Within HSE06, hexagonal CsC8 (caesium graphite) (No. 191) is found to have a density of electronic states g(E) within roughly 0.2 eV on either side of the Fermi level of 0.179 states/eV per atom.
cubic HfNbCr4 (No. 216) ((110) biaxial strain, ε = +1.5%) was studied in v2-sregTM, where its density of electronic states g(E) within roughly 0.2 eV on either side of the Fermi level equals 0.625 states/eV per atom.
orthorhombic Ta7Mo (No. 65) ((010) biaxial strain, ε = -2.4%) was studied in HSE06, where its density of electronic states g(E) within roughly 0.2 eV on either side of the Fermi level equals 0.949 states/eV per atom, its elastic strain energy equals 19.45 meV/atom and its average of the two in-plane principal stresses (tension taken as positive) equals -7.654 GPa.
Hf2TiTe6 (P-3m1) (-2% biaxial strain in the (0001) plane) was studied in vdW-DF2, where its density of electronic states g(E) within roughly 0.2 eV on either side of the Fermi level equals 0.362 states/eV per atom.
tetragonal Mg3Cu2Tl (No. 123) was studied in TM (remark: doubtful: the cell isn't fully relaxed), where its density of electronic states g(E) within roughly 0.2 eV on either side of the Fermi level equals 0.282 states/eV per atom.
Within r²SCAN, tetragonal SnNb2GaSb2 (No. 115) is found to have a density of electronic states g(E) within roughly 0.2 eV on either side of the Fermi level of 0.370 states/eV per atom.
Within rev-vdW-DF2, monoclinic Sc2Te3 (scandium sesquitelluride) (No. 15) (pressurized to 2 GPa) is found to have a density of electronic states g(E) within roughly 0.2 eV on either side of the Fermi level of 0.063 states/eV per atom.
Within LDA (VWN), orthorhombic Pt2CuGa (No. 47) is found to have a density of electronic states g(E) within roughly 0.2 eV on either side of the Fermi level of 0.255 states/eV per atom and a mean magnitude of the group velocity on the Fermi surface of 8.510 10⁵ m/s.
Within r²SCAN, Ca2NiN2 (C2/m) is found to have a density of electronic states g(E) within roughly 0.2 eV on either side of the Fermi level of 0.247 states/eV per atom.
tetragonal Sc3RhZn2 (No. 123) was studied in r²SCAN, where its density of electronic states g(E) within roughly 0.2 eV on either side of the Fermi level equals 0.656 states/eV per atom.
rhombohedral Sc2CuAl3 (No. 166) was studied in WC+SOC, where its density of electronic states g(E) within roughly 0.2 eV on either side of the Fermi level equals 0.793 states/eV per atom.
trigonal Sc3C2 (No. 164) was studied in optB88-vdW, where its density of electronic states g(E) within roughly 0.2 eV on either side of the Fermi level equals 0.454 states/eV per atom.